Calculated properties

Formula & Symmetry & System & Method & Remark & Isotropic HFCC of magnesium-25 [MHz] & ²⁵Mg axial hyperfine parameter b (A∥ = a + 2b) [MHz] \\
\hline
rocksalt magnesium oxide & - & $\mathrm{H_{i}}$–$\mathrm{Li_{Mg}}$ pair, charge -1, spin 1/2, about C3v symmetry, nucleus: Mg with 6 O at 1.98 to 2.12 Å, 3.62 Å from the atom with the most spin, mean of 3 alike & DD-PBE0 on HSE06 geometries & this charge is never the stable one; the isotropic part lacks core polarization & -2.40 & -0.31 \\
α-quartz silica & - & $\mathrm{Li_{i}}$–$\mathrm{Mg_{Si}}$ pair, charge +1, spin 1, about C2 symmetry, nucleus: Mg with 4 O at 1.87 to 1.96 Å and 1 Li at 2.58 Å, part of the defect, 1.96 Å from the atom with the most spin & PBEsol on HSE06 geometries & the ground state is unsure; the isotropic part lacks core polarization & 3.06 & -0.09 \\
beta-silicon nitride & - & $\mathrm{P_{Si}}$–$\mathrm{Mg_{Si}}$ pair, charge 0, spin 1/2, about C1 symmetry, nucleus: Mg with 4 N at 1.92 to 2.00 Å, part of the defect, 2.0 Å from the atom with the most spin & PBEsol on HSE06 geometries & the isotropic part lacks core polarization & 2.20 & -0.14 \\
InGaZnO4 & P2/m & Li on Zn's site next to Mg on Zn's site, Ga and Zn ordered in rows, charge 0, spin 1/2, about C1 symmetry, nucleus: Mg with 5 O at 1.97 to 2.17 Å, part of the defect, 4.1 Å from the atom with the most spin & PBEsol on HSE06 geometries & the isotropic part lacks core polarization & 0.20 & -0.06 \\
wurtzite aluminum nitride & P6$_{3}$mc & $\mathrm{Vac_{Al}}$–$\mathrm{Mg_{Al}}$ pair, charge 0, spin 1, about Cs symmetry, nucleus: Mg with 4 N at 2.01 to 2.06 Å, part of the defect, 3.11 Å from the atom with the most spin & PBEsol on HSE06 geometries & the ground state is unsure; may be spin-contaminated; the isotropic part lacks core polarization & -1.45 & 0.18 \\
3C-SiC & F-43m & Mg on Si's site, 3C polytype, charge +1, spin 3/2, about Td symmetry, nucleus: Mg with 4 C at 2.13 Å, part of the defect, 2.13 Å from the atom with the most spin & r²SCAN on HSE06 geometries & the isotropic part lacks core polarization & 6.67 & 0.00 \\